DFT results

Calculations on Y2Cu2O5 [C2/m] with PBEsol+DMFT yield a long-time d-shell moment in the paramagnet (maximum over sites) of 0.566 μ_B, a max. instantaneous d moment of 0.873 μ_B and a quasiparticle mass enhancement of 5.986.